| Compound | Symmetry | Case | Theory | ΔEf [eV] |
|---|---|---|---|---|
| Fr2RbGaF6 | Fm-3m | neutral Rb-on-Fr antisite, 30-atom cell, from the pure elements | PBEsol | 0.03 |